HfSiO4 (I41/amd), Ta on Si's site; r2SCAN; Bader charge of the Ta atom (defect charge +1) 2.86 e; Bader charge of the Ta atom (defect charge 0) 2.44 e; Bader charge of the Ta atom (defect charge -2) 2.05 e; Bader charge of the Ta atom (defect charge -4) 1.67 e; Bader charge of the Ta atom (defect charge -5) 1.44 e
hexagonal molybdenum(IV) telluride, Ta interstitial defect; r²SCAN+rVV10; Bader charge of the Ta atom (defect charge 0) 1.14 e; Bader charge of the Ta atom (defect charge -1) 1.14 e
MgAl2O4 spinel (Fd-3m), interstitial Ta; r2SCAN; Bader charge of the Ta atom (defect charge -1) -0.53 e
GaAl3P4 (P-43m), interstitial Ta, an ordered alloy; r2SCAN; Bader charge of the Ta atom (defect charge +3) 1.15 e; Bader charge of the Ta atom (defect charge +2) 0.91 e; Bader charge of the Ta atom (defect charge +1) 0.78 e; Bader charge of the Ta atom (defect charge 0) 0.50 e; Bader charge of the Ta atom (defect charge -1) 0.25 e